Computed values

[LAK on r2SCAN geometries] a-InGaZnO (In:Ga:Zn = 3:2:1), Ga atom (bonded to 4 O; 3.02 Å from the defect) at interstitial H (charge -1; as H on metal; nearest metals In at 1.8 Å, In at 2.2 Å, Ga at 3.0 Å, Zn at 3.6 Å and In at 3.7 Å) (remark: such values missed their lab check; a learned potential made the glass; usually not the lowest form at this charge; includes a lasting rearrangement of the glass): quadrupole coupling C_Q of ⁷¹Ga = -22.5 MHz
[HSE06 on r2SCAN geometries] a-GaZnO (Ga:Zn = 5:1), Ga atom (bonded to 6 O; 3.66 Å from the defect) at an O vacancy with one H 2.8 Å away (charge -1; as H on metal; the missing O was bonded to 3 Ga; the metals nearest to the vacant site are Ga at 1.5 Å, Ga at 1.6 Å, Ga at 2.3 Å, Ga at 2.9 Å and Ga at 3.1 Å) (remark: such values missed their lab check; a learned potential made the glass; metals trap two of the electrons): quadrupole coupling C_Q of ⁷¹Ga = -21.8 MHz
[LAK on r2SCAN geometries] amorphous In-Ga-Zn oxide (In:Ga:Zn = 2:3:1), Ga atom (bonded to 4 O at 1.83 to 1.88 Å) (the 3rd highest in coupling of 5 such), defect-free, quenched sample 3 (remark: such values missed their lab check; a learned potential made the glass): quadrupole coupling C_Q of ⁷¹Ga = 14.1 MHz
[r²SCAN] a-InGaO (In:Ga = 1:5), Ga atom (bonded to 5 O; 2.21 Å from the defect) at an O vacancy (charge 0; the missing O was bonded to 3 Ga; nearest metals Ga at 1.4 Å, Ga at 1.8 Å, Ga at 2.2 Å, Ga at 3.4 Å and Ga at 3.4 Å) (remark: such values missed their lab check; a learned potential made the glass): quadrupole coupling C_Q of ⁷¹Ga = -25.3 MHz, field-gradient asymmetry η = 0.45
[LAK on r2SCAN geometries] a-GaZnO (Ga:Zn = 2:1), Ga atom (bonded to 4 O at 1.82 to 1.87 Å), quenched sample no. 6, free of defects (remark: such values missed their lab check; a learned potential made the glass): quadrupole coupling C_Q of ⁷¹Ga = 19.6 MHz
[HSE06 on r2SCAN geometries] a-InGaO (In:Ga = 1:2), Ga atom (neighbours O at 1.83, 1.87, 1.89 and 2.24 Å; H at 1.72 Å; nearest metal Ga at 2.85 Å; 1.72 Å from the defect) at an O vacancy holding one H (charge -1; as H on metal; the missing O was bonded to 1 In and 3 Ga; nearest metals Ga at 1.7 Å, Ga at 1.9 Å, Ga at 2.2 Å, In at 2.5 Å and Ga at 3.4 Å) (remark: such values missed their lab check; a learned potential made the glass; it may ionize in a larger cell; metals trap two of the electrons, and in HSE06 such forms are almost never as stable as charge +1): quadrupole coupling C_Q of ⁷¹Ga = -30.4 MHz, field-gradient asymmetry η = 0.34
[r²SCAN] a-GaZnO (Ga:Zn = 1:1), Ga atom (bonded to 4 O; 2.71 Å from the defect) at interstitial H (charge -1; as H on metal; nearest metals Ga at 1.6 Å, Zn at 1.7 Å, Zn at 2.7 Å, Ga at 2.7 Å and Ga at 3.2 Å) (remark: such values missed their lab check; a learned potential made the glass; usually not the lowest form at this charge; includes a lasting rearrangement of the glass): quadrupole coupling C_Q of ⁷¹Ga = -16.5 MHz, field-gradient asymmetry η = 0.43
[HSE06 on r2SCAN geometries] amorphous In-Ga-Zn oxide (In:Ga:Zn = 1:4:1), Ga atom (bonded to 5 O; 3.66 Å from the defect) at interstitial H (charge +1; as a hydroxyl; nearest metals Ga at 2.4 Å, Ga at 2.4 Å, Ga at 2.7 Å, In at 3.1 Å and Ga at 3.1 Å) (remark: such values missed their lab check; a learned potential made the glass): quadrupole coupling C_Q of ⁷¹Ga = 19.8 MHz